| crystal | space group | case | method | remark | result |
|---|---|---|---|---|---|
| diamond cubic Si | Fd-3m | interstitial B, in the lowest form on its migration path | r2SCAN meta-GGA | a rival form or path lies close; this method missed its lab check | relaxation volume (charge +1, Fermi level at the valence band top) -3.6 Å³; relaxation volume (charge +1, Fermi level at the conduction band bottom) -6.4 Å³ |
| 4H-SiC | P63mc | C on Si's site next to O on C's site, in its lowest form at each charge | HSE06 hybrid DFT | not checked against measurements | relaxation volume (charge 0) -7.8 Å³; slope of the formation energy with tensile biaxial strain in the (001) plane (charge 0) 124 meV/%; slope of the formation energy with tensile strain under uniaxial stress along [100] (charge 0, minimum over orientations) -17 meV/%; slope of the formation energy with tensile strain under uniaxial stress along [100] (charge 0, maximum over orientations) 181 meV/% |
| wurtzite gallium nitride | P63mc, no. 186 | point defect Ga_N, lowest-energy configuration for each charge state | r2SCAN meta-GGA | not checked against measurements | relaxation volume (charge -1, Fermi level at the valence band top) 19.6 Å³; relaxation volume (charge -1, Fermi level at the conduction band bottom) 13.9 Å³; slope of the formation energy with tensile biaxial strain in the (001) plane (charge -1, Fermi level at the valence band top) -291 meV/%; slope of the formation energy with tensile strain under uniaxial stress along [100] (charge -1, Fermi level at the valence band top, minimum over orientations) -144 meV/%; slope of the formation energy with tensile strain under uniaxial stress along [100] (charge -1, Fermi level at the valence band top, maximum over orientations) -75 meV/% |
| monoclinic HfO2 | P21/c | W on Hf's site next to interstitial H, in its lowest form at each charge | HSE06 hybrid DFT | not checked against measurements | relaxation volume (charge +1, Fermi level at the valence band top) -1.5 Å³; relaxation volume (charge +1, Fermi level at the conduction band bottom) -1.4 Å³ |
| α-Al2O3 | R-3c | C on Al's site next to C on Al's site, in its lowest form at each charge | HSE06 hybrid DFT | not checked against measurements | relaxation volume (charge +3, Fermi level at the valence band top) 5.3 Å³; relaxation volume (charge +3, Fermi level at the conduction band bottom) 29.9 Å³ |